{"compound": "(101̄0) 2H-SiC surface", "space_group": "P6₃mc, #186", "system": "10.7 Å film, hydrogen-capped", "method": "MACE-MPA-0+D3(BJ) (machine-learned potential)", "surface energy relative to the bulk and H2 molecules [J/m²]": -0.077}
{"compound": "(001) Ge surface", "system": "7.1 Å film, hydrogen-capped", "method": "PET-OMat-S (machine-learned potential)", "surface energy relative to the bulk and H2 molecules [J/m²]": 0.469}
{"compound": "wurtzite SiGe", "space_group": "P63mc", "system": "(10-10) surface, 10.3 Å film, hydrogen-capped", "method": "GGA-PBE", "surface energy relative to the bulk and H2 molecules [J/m²]": 0.200}
{"compound": "(110) cubic Si surface", "space_group": "Ia3̄, #206", "system": "9.4 Å film, hydrogen-capped", "method": "PET-OMat-S (machine-learned potential)", "surface energy relative to the bulk and H2 molecules [J/m²]": 0.040}
{"compound": "(112̄0) trigonal ordered Sn₀.₅Ge₀.₅ surface", "space_group": "P3m1, #156", "system": "8.6 Å film, hydrogen-capped", "method": "PET-MAD-S 1.6 (machine-learned potential)", "surface energy relative to the bulk and H2 molecules [J/m²]": 0.415}
{"compound": "lonsdaleite (C)", "space_group": "P6₃/mmc, #194", "system": "(0001) slab, 12.5 Å film, hydrogen-capped", "method": "r²SCAN", "surface energy relative to the bulk and H2 molecules [J/m²]": -1.022}